amorphous indium-zinc oxide (5:1 In:Zn), O atom (bonded to 4 In; 3.35 Å from the defect) at an O vacancy (charge 0; the missing O was bonded to 1 In and 2 Zn; nearest metals Zn at 1.6 Å, Zn at 1.6 Å, In at 1.8 Å, In at 3.1 Å and In at 3.6 Å) by r²SCAN (remark: such values missed their lab check; a learned potential made the glass) → C_Q (e²qQ/h) of ¹⁷O 2.41 MHz, asymmetry parameter η of the electric field gradient tensor 0.67
amorphous indium-zinc oxide (1:2 In:Zn), O atom (bonded to 2 In and 2 Zn; 3.95 Å from the defect) at an O vacancy holding two H (charge 0; as two H on metals; the missing O was bonded to 2 In and 2 Zn; nearest metals In at 2.1 Å, Zn at 2.2 Å, Zn at 2.4 Å, In at 2.8 Å and Zn at 3.0 Å) by r²SCAN (remark: such values missed their lab check; a learned potential made the glass; includes a lasting rearrangement of the glass) → C_Q (e²qQ/h) of ¹⁷O 1.38 MHz, asymmetry parameter η of the electric field gradient tensor 0.63
amorphous In-Ga-Zn oxide (In:Ga:Zn = 2:1:2), O atom (bonded to 1 In and 2 Ga; 3.67 Å from the defect) at interstitial H (charge -1; as a hydroxyl; nearest metals In at 2.6 Å, In at 2.7 Å, Ga at 2.7 Å, In at 2.8 Å and In at 3.0 Å) by HSE06 on r2SCAN geometries (remark: such values missed their lab check; a learned potential made the glass; it may ionize in a larger cell; metals trap two of the electrons, and in HSE06 such forms are almost never as stable as charge +1; includes a lasting rearrangement of the glass) → C_Q (e²qQ/h) of ¹⁷O 5.48 MHz
amorphous gallium-zinc oxide (1:1 Ga:Zn), O atom (of a hydroxyl; neighbours Ga at 1.98 Å (which has 5 O), Zn at 2.08 Å (5 O), Zn at 2.25 Å (5 O); H at 0.983 Å; 0.98 Å from the defect) at interstitial H (charge +1; as a hydroxyl; nearest metals Zn at 2.5 Å, Ga at 2.5 Å, Zn at 2.5 Å, Zn at 2.6 Å and Ga at 2.8 Å) by LAK on r2SCAN geometries (remark: such values missed their lab check; a learned potential made the glass; includes a lasting rearrangement of the glass) → C_Q (e²qQ/h) of ¹⁷O -5.34 MHz, asymmetry parameter η of the electric field gradient tensor 0.63
amorphous indium-gallium oxide (1:5 In:Ga), O atom (bonded to 3 Ga; 2.62 Å from the defect) at interstitial H (charge -1; as a hydroxyl; nearest metals Ga at 2.3 Å, Ga at 2.5 Å, Ga at 2.6 Å, Ga at 2.7 Å and Ga at 2.7 Å) by r²SCAN (remark: such values missed their lab check; a learned potential made the glass; metals trap two of the electrons, and in HSE06 such forms are almost never as stable as charge +1; includes a lasting rearrangement of the glass) → C_Q (e²qQ/h) of ¹⁷O 7.38 MHz, asymmetry parameter η of the electric field gradient tensor 0.20
In-Ga-Zn oxide (amorphous, 2:3:1 metal atomic ratio), O atom (bonded to 3 In; 3.07 Å from the defect) at interstitial H (charge -1; as H on metal; nearest metals In at 2.0 Å, In at 2.0 Å, Ga at 2.6 Å, Zn at 3.2 Å and In at 3.3 Å) by HSE06 on r2SCAN geometries (remark: such values missed their lab check; a learned potential made the glass; usually not the lowest form at this charge) → C_Q (e²qQ/h) of ¹⁷O 6.03 MHz
amorphous In-Zn oxide (In:Zn = 2:1), O atom (bonded to 4 In and 1 Zn; to 3 In and 1 Zn without the defect; 2.93 Å from the defect) at interstitial H (charge -1; as H on metal; nearest metals In at 1.8 Å, In at 1.9 Å, In at 3.0 Å, In at 3.4 Å and Zn at 3.7 Å) by r²SCAN (remark: such values missed their lab check; a learned potential made the glass; usually not the lowest form at this charge; includes a lasting rearrangement of the glass) → C_Q (e²qQ/h) of ¹⁷O 2.67 MHz, asymmetry parameter η of the electric field gradient tensor 0.40
In-Ga-Zn oxide (amorphous, 3:2:1 metal atomic ratio), O atom (bonded to 2 In and 2 Ga; 2.74 Å from the defect) at an O vacancy with two H 2.1 and 4.1 Å away (charge +2; as one H on metal and a hydroxyl; the missing O was bonded to 1 In and 2 Ga; the metals nearest to the vacant site are Ga at 2.4 Å, In at 2.5 Å, Ga at 2.6 Å, In at 3.2 Å and In at 3.3 Å) by HSE06 on r2SCAN geometries (remark: such values missed their lab check; a learned potential made the glass) → C_Q (e²qQ/h) of ¹⁷O -3.05 MHz
amorphous gallium-zinc oxide (1:2 Ga:Zn), O atom (bonded to 1 Ga and 3 Zn; 3.21 Å from the defect) at an O vacancy holding one H (charge +1; as H on metal; the missing O was bonded to 1 Ga and 2 Zn; nearest metals Ga at 1.8 Å, Zn at 1.9 Å, Zn at 2.4 Å, Zn at 3.3 Å and Zn at 3.4 Å) by r²SCAN (remark: such values missed their lab check; a learned potential made the glass) → C_Q (e²qQ/h) of ¹⁷O -2.04 MHz, asymmetry parameter η of the electric field gradient tensor 0.10
amorphous Ga-Zn oxide (Ga:Zn = 2:1), O atom (bonded to 2 Ga and 1 Zn; 2.85 Å from the defect) at interstitial H (charge -1; as a hydroxyl; nearest metals Ga at 2.5 Å, Zn at 2.5 Å, Zn at 2.5 Å, Ga at 3.0 Å and Ga at 3.0 Å) by r²SCAN (remark: such values missed their lab check; a learned potential made the glass; metals trap two of the electrons; includes a lasting rearrangement of the glass) → C_Q (e²qQ/h) of ¹⁷O 4.97 MHz, asymmetry parameter η of the electric field gradient tensor 0.61
amorphous indium-gallium oxide (2:1 In:Ga), O atom (bonded to 3 In and 1 Ga; 3.58 Å from the defect) at an O vacancy (charge +2; the missing O was bonded to 3 In and 1 Ga; nearest metals In at 2.3 Å, Ga at 2.4 Å, In at 2.5 Å, In at 3.2 Å and Ga at 3.5 Å) by LAK on r2SCAN geometries (remark: such values missed their lab check; a learned potential made the glass) → C_Q (e²qQ/h) of ¹⁷O 2.52 MHz
In-Ga-Zn oxide (amorphous, 2:1:1 metal atomic ratio), O atom (bonded to 2 In, 1 Ga and 1 Zn; to 3 In and 1 Ga without the defect; 1.87 Å from the defect) at an O vacancy (charge 0; the missing O was bonded to 2 In, 1 Ga and 1 Zn; nearest metals Ga at 2.2 Å, Zn at 2.2 Å, In at 2.3 Å, In at 2.6 Å and In at 3.0 Å) by HSE06 on r2SCAN geometries (remark: such values missed their lab check; a learned potential made the glass; includes a lasting rearrangement of the glass) → C_Q (e²qQ/h) of ¹⁷O 3.00 MHz
amorphous In-Ga oxide (In:Ga = 1:2), O atom (bonded to 1 In and 2 Ga at 1.82 to 2.14 Å), defect-free, quenched sample 4 by r²SCAN (remark: such values missed their lab check; a learned potential made the glass) → C_Q (e²qQ/h) of ¹⁷O 5.79 MHz, asymmetry parameter η of the electric field gradient tensor 0.39
In-Ga-Zn oxide (amorphous, 1:1:4 metal atomic ratio), O atom (bonded to 1 In and 3 Zn; 2.95 Å from the defect) at an O vacancy holding one H (charge -1; as H on metal; the missing O was bonded to 1 In and 3 Zn; nearest metals Zn at 1.7 Å, Zn at 1.9 Å, Zn at 2.0 Å, In at 2.4 Å and Zn at 3.6 Å) by HSE06 on r2SCAN geometries (remark: such values missed their lab check; a learned potential made the glass; it may ionize in a larger cell; metals trap two of the electrons, and in HSE06 such forms are almost never as stable as charge +1; includes a lasting rearrangement of the glass; the sign means little, as η is near 1) → C_Q (e²qQ/h) of ¹⁷O 1.65 MHz
amorphous In-Ga oxide (In:Ga = 3:1), O atom (bonded to 2 In and 1 Ga; 2.74 Å from the defect) at an O vacancy (charge +2; the missing O was bonded to 2 In and 1 Ga; nearest metals In at 2.3 Å, Ga at 2.3 Å, In at 2.4 Å, Ga at 3.2 Å and In at 3.4 Å) by r²SCAN (remark: such values missed their lab check; a learned potential made the glass; includes a lasting rearrangement of the glass) → C_Q (e²qQ/h) of ¹⁷O 5.92 MHz, asymmetry parameter η of the electric field gradient tensor 0.37
amorphous Ga-Zn oxide (Ga:Zn = 5:1), O atom (bonded to 3 Ga; 2.30 Å from the defect) at interstitial H (charge +1; as a hydroxyl; nearest metals Ga at 2.3 Å, Ga at 2.3 Å, Ga at 2.5 Å, Ga at 3.3 Å and Ga at 3.3 Å) by r²SCAN (remark: such values missed their lab check; a learned potential made the glass) → C_Q (e²qQ/h) of ¹⁷O 5.11 MHz, asymmetry parameter η of the electric field gradient tensor 0.39
In-Ga-Zn oxide (amorphous, 2:1:3 metal atomic ratio), O atom (bonded to 1 In and 2 Ga; 3.81 Å from the defect) at interstitial H (charge -1; as H on metal; nearest metals Zn at 1.7 Å, Ga at 1.8 Å, In at 2.6 Å, Ga at 3.0 Å and Zn at 3.0 Å) by r²SCAN (remark: such values missed their lab check; a learned potential made the glass; usually not the lowest form at this charge) → C_Q (e²qQ/h) of ¹⁷O 4.59 MHz, asymmetry parameter η of the electric field gradient tensor 0.20
In-Ga-Zn oxide (amorphous, 1:4:1 metal atomic ratio), O atom (bonded to 1 In and 2 Ga; 2.68 Å from the defect) at interstitial H (charge -1; as a hydroxyl; nearest metals Ga at 2.4 Å, Ga at 2.5 Å, In at 2.5 Å, Ga at 3.3 Å and Ga at 3.5 Å) by HSE06 on r2SCAN geometries (remark: such values missed their lab check; a learned potential made the glass; the structure isn't a minimum in HSE06; metals trap two of the electrons, and in HSE06 such forms are almost never as stable as charge +1; includes a lasting rearrangement of the glass) → C_Q (e²qQ/h) of ¹⁷O 5.56 MHz
In-Ga-Zn oxide (amorphous, 3:1:2 metal atomic ratio), O atom (bonded to 3 In and 1 Zn; to 4 In without the defect; 3.74 Å from the defect) at interstitial H (charge -1; as H on metal; nearest metals Zn at 1.6 Å, Zn at 1.8 Å, Zn at 3.0 Å, Zn at 3.6 Å and Ga at 3.7 Å) by r²SCAN (remark: such values missed their lab check; a learned potential made the glass; usually not the lowest form at this charge; includes a lasting rearrangement of the glass) → C_Q (e²qQ/h) of ¹⁷O 2.32 MHz, asymmetry parameter η of the electric field gradient tensor 0.06
In-Ga-Zn oxide (amorphous, 10:1:1 metal atomic ratio), O atom (bonded to 4 In; 3.51 Å from the defect) at interstitial H (charge -1; as a hydroxyl; nearest metals In at 2.5 Å, In at 2.6 Å, In at 2.7 Å, In at 2.7 Å and In at 3.0 Å) by HSE06 on r2SCAN geometries (remark: such values missed their lab check; a learned potential made the glass; it may ionize in a larger cell; metals trap two of the electrons, and in HSE06 such forms are almost never as stable as charge +1; includes a lasting rearrangement of the glass) → C_Q (e²qQ/h) of ¹⁷O -3.19 MHz
In-Ga-Zn oxide (amorphous, 1:2:1 metal atomic ratio), O atom (bonded to 1 In, 2 Ga and 1 Zn; 2.91 Å from the defect) at an O vacancy (charge +2; the missing O was bonded to 1 In and 2 Ga; nearest metals In at 2.4 Å, Ga at 2.4 Å, Zn at 2.7 Å, Zn at 2.8 Å and Zn at 3.0 Å) by LAK on r2SCAN geometries (remark: such values missed their lab check; a learned potential made the glass) → C_Q (e²qQ/h) of ¹⁷O -1.34 MHz
a-In₂O₃, O atom (of a hydroxyl; neighbours In at 2.17 Å (which has 4 O), In at 2.19 Å (6 O); H at 0.975 Å; 0.97 Å from the defect) at interstitial H (charge -1; as a hydroxyl; nearest metals In at 2.5 Å, In at 2.6 Å, In at 2.7 Å, In at 2.9 Å and In at 3.0 Å) by r²SCAN (remark: such values missed their lab check; a learned potential made the glass; it may ionize in a larger cell; metals trap two of the electrons, and in HSE06 such forms are almost never as stable as charge +1) → C_Q (e²qQ/h) of ¹⁷O -5.65 MHz, asymmetry parameter η of the electric field gradient tensor 0.26
amorphous Ga-Zn oxide (Ga:Zn = 1:5), O atom (bonded to 4 Zn; 3.52 Å from the defect) at interstitial H (charge -1; as a hydroxyl; nearest metals Zn at 2.3 Å, Zn at 2.3 Å, Zn at 2.4 Å, Zn at 2.6 Å and Zn at 2.9 Å) by HSE06 on r2SCAN geometries (remark: such values missed their lab check; a learned potential made the glass; it may ionize in a larger cell; metals trap two of the electrons, and in HSE06 such forms are almost never as stable as charge +1; includes a lasting rearrangement of the glass) → C_Q (e²qQ/h) of ¹⁷O -1.76 MHz
a-InGaZnO₄, O atom (bonded to 1 In, 1 Ga and 1 Zn; 2.56 Å from the defect) at an O vacancy holding one H (charge -1; as H on metal; the missing O was bonded to 2 Ga and 1 Zn; nearest metals Ga at 1.4 Å, Zn at 1.9 Å, Ga at 2.3 Å, Ga at 3.0 Å and Zn at 3.4 Å) by HSE06 on r2SCAN geometries (remark: such values missed their lab check; a learned potential made the glass; it may ionize in a larger cell; metals trap two of the electrons, and in HSE06 such forms are almost never as stable as charge +1) → C_Q (e²qQ/h) of ¹⁷O 5.36 MHz